compound	system	functional	remark	result
amorphous Ga-Zn mixed oxide with a molar Ga-to-Zn ratio of 1:1	O atom (bonded to 3 Ga; 2.82 Å from the defect) at interstitial H (charge -1; as a hydroxyl; nearest metals Zn at 2.4 Å, Zn at 2.5 Å, Ga at 2.6 Å, Zn at 2.7 Å and Ga at 2.9 Å)	r²SCAN	such values missed their lab check; a learned potential made the glass; metals trap two of the electrons	¹⁷O quadrupolar coupling constant C_Q 5.84 MHz; asymmetry parameter η of the electric field gradient tensor 0.49
amorphous In-Zn oxide (In:Zn = 1:1)	O atom (bonded to 1 In and 3 Zn at 1.98 to 2.24 Å), defect-free, quenched sample 7	r²SCAN	such values missed their lab check; a learned potential made the glass; the sign means little, as η is near 1	¹⁷O quadrupolar coupling constant C_Q 2.60 MHz; asymmetry parameter η of the electric field gradient tensor 0.96
amorphous In-Ga mixed oxide with a molar In-to-Ga ratio of 2:1	O atom (bonded to 4 In at 2.17 to 2.24 Å), defect-free, quenched sample 3	HSE06 on r2SCAN geometries	such values missed their lab check; a learned potential made the glass	¹⁷O quadrupolar coupling constant C_Q -3.05 MHz
a-In–Ga–Zn–O with cation ratio In:Ga:Zn = 1:4:1	O atom (bonded to 1 In and 2 Ga; 3.02 Å from the defect) at an O vacancy (charge 0; the missing O was bonded to 1 In, 1 Ga and 1 Zn; nearest metals Ga at 1.5 Å, In at 1.8 Å, Zn at 2.5 Å, Ga at 3.3 Å and Ga at 3.5 Å)	HSE06 on r2SCAN geometries	such values missed their lab check; a learned potential made the glass	¹⁷O quadrupolar coupling constant C_Q 6.92 MHz
amorphous Ga-Zn mixed oxide with a molar Ga-to-Zn ratio of 2:1	O atom (bonded to 1 Ga and 2 Zn; 2.84 Å from the defect) at an O vacancy holding one H (charge +1; as H on metal; the missing O was bonded to 2 Ga and 1 Zn; nearest metals Ga at 1.9 Å, Zn at 2.0 Å, Ga at 2.5 Å, Ga at 2.5 Å and Zn at 3.5 Å)	HSE06 on r2SCAN geometries	such values missed their lab check; a learned potential made the glass; includes a lasting rearrangement of the glass	¹⁷O quadrupolar coupling constant C_Q -4.15 MHz
a-In–Ga–Zn–O with cation ratio In:Ga:Zn = 3:2:1	O atom (bonded to 3 In and 1 Ga; 3.89 Å from the defect) at an O vacancy holding one H (charge -1; as H on metal; the missing O was bonded to 1 In, 1 Ga and 1 Zn; nearest metals In at 1.9 Å, Ga at 2.0 Å, Zn at 2.4 Å, In at 2.5 Å and Ga at 3.0 Å)	LAK on r2SCAN geometries	such values missed their lab check; a learned potential made the glass; it may ionize in a larger cell; metals trap two of the electrons, and in HSE06 such forms are almost never as stable as charge +1; includes a lasting rearrangement of the glass	¹⁷O quadrupolar coupling constant C_Q -1.94 MHz
a-In–Ga–Zn–O with cation ratio In:Ga:Zn = 2:1:2	O atom (bonded to 1 In, 1 Ga and 1 Zn; 2.87 Å from the defect) at interstitial H (charge -1; as a hydroxyl; nearest metals Ga at 2.3 Å, Zn at 2.4 Å, In at 2.9 Å, Zn at 3.1 Å and In at 3.3 Å)	r²SCAN	such values missed their lab check; a learned potential made the glass; the structure isn't a minimum in HSE06; metals trap two of the electrons, and in HSE06 such forms are almost never as stable as charge +1; includes a lasting rearrangement of the glass	¹⁷O quadrupolar coupling constant C_Q 4.84 MHz; asymmetry parameter η of the electric field gradient tensor 0.41
amorphous In-Zn mixed oxide with a molar In-to-Zn ratio of 2:1	O atom (bonded to 3 In; to 4 In without the defect; 2.76 Å from the defect) at an O vacancy holding one H (charge +1; as H on metal; the missing O was bonded to 3 In; nearest metals In at 1.7 Å, In at 2.0 Å, In at 3.3 Å, Zn at 3.5 Å and In at 3.6 Å)	HSE06 on r2SCAN geometries	such values missed their lab check; a learned potential made the glass; includes a lasting rearrangement of the glass	¹⁷O quadrupolar coupling constant C_Q 4.92 MHz
amorphous In-Ga mixed oxide with a molar In-to-Ga ratio of 1:5	O atom (bonded to 1 In and 2 Ga; 3.00 Å from the defect) at an O vacancy (charge 0; the missing O was bonded to 1 In and 2 Ga; nearest metals Ga at 1.3 Å, Ga at 1.8 Å, In at 2.4 Å, Ga at 3.3 Å and Ga at 3.6 Å)	HSE06 on r2SCAN geometries	such values missed their lab check; a learned potential made the glass	¹⁷O quadrupolar coupling constant C_Q 5.43 MHz
a-In–Ga–Zn–O with cation ratio In:Ga:Zn = 10:1:1	O atom (bonded to 1 In, 1 Ga and 1 Zn; to 2 In, 1 Ga and 1 Zn without the defect; 3.60 Å from the defect) at an O vacancy holding one H (charge +1; as H on metal; the missing O was bonded to 2 In and 1 Ga; nearest metals Ga at 2.0 Å, In at 2.3 Å, In at 2.7 Å, Zn at 3.7 Å and Ga at 3.8 Å)	r²SCAN	such values missed their lab check; a learned potential made the glass	¹⁷O quadrupolar coupling constant C_Q 4.86 MHz; asymmetry parameter η of the electric field gradient tensor 0.39
amorphous In-Ga mixed oxide with a molar In-to-Ga ratio of 1:1	O atom (bonded to 2 In and 2 Ga at 1.91 to 2.44 Å), defect-free, quenched sample 6	HSE06 on r2SCAN geometries	such values missed their lab check; a learned potential made the glass; the sign means little, as η is near 1	¹⁷O quadrupolar coupling constant C_Q -2.36 MHz
amorphous Ga-Zn mixed oxide with a molar Ga-to-Zn ratio of 1:5	O atom (bonded to 4 Zn at 1.96 to 2.06 Å), defect-free, quenched sample 7	r²SCAN	such values missed their lab check; a learned potential made the glass	¹⁷O quadrupolar coupling constant C_Q 3.57 MHz; asymmetry parameter η of the electric field gradient tensor 0.48
amorphous InGaZnO₄ quenched at 270 K/ps	O atom (bonded to 1 In and 2 Ga; 2.39 Å from the defect) at an O vacancy with one H 3.0 Å away (charge -1; as H on metal; the missing O was bonded to 1 In, 1 Ga and 1 Zn; the metals nearest to the vacant site are Zn at 1.6 Å, In at 2.0 Å, Ga at 2.5 Å, Zn at 3.1 Å and Zn at 3.5 Å)	LAK on r2SCAN geometries	such values missed their lab check; a learned potential made the glass; it may ionize in a larger cell; metals trap two of the electrons, and in HSE06 such forms are almost never as stable as charge +1; includes a lasting rearrangement of the glass	¹⁷O quadrupolar coupling constant C_Q 5.71 MHz
a-In–Ga–Zn–O with cation ratio In:Ga:Zn = 1:3:2	O atom (bonded to 1 In, 1 Ga and 1 Zn; 2.98 Å from the defect) at interstitial H (charge -1; as H on metal; nearest metals Ga at 1.8 Å, Zn at 1.8 Å, Zn at 2.8 Å, In at 2.9 Å and Ga at 3.1 Å)	HSE06 on r2SCAN geometries	such values missed their lab check; a learned potential made the glass; usually not the lowest form at this charge	¹⁷O quadrupolar coupling constant C_Q 5.49 MHz
amorphous Ga₂O₃	O atom (bonded to 3 Ga; 2.77 Å from the defect) at an O vacancy (charge 0; the missing O was bonded to 3 Ga; nearest metals Ga at 1.5 Å, Ga at 1.6 Å, Ga at 2.1 Å, Ga at 3.2 Å and Ga at 3.4 Å)	LAK on r2SCAN geometries	such values missed their lab check; a learned potential made the glass	¹⁷O quadrupolar coupling constant C_Q 4.49 MHz
amorphous In-Zn mixed oxide with a molar In-to-Zn ratio of 5:1	O atom (bonded to 3 In; 2.80 Å from the defect) at an O vacancy holding one H (charge +1; as H on metal; the missing O was bonded to 4 In; nearest metals In at 2.1 Å, In at 2.2 Å, In at 2.2 Å, In at 2.4 Å and In at 3.8 Å)	r²SCAN	such values missed their lab check; a learned potential made the glass; includes a lasting rearrangement of the glass	¹⁷O quadrupolar coupling constant C_Q 6.19 MHz; asymmetry parameter η of the electric field gradient tensor 0.30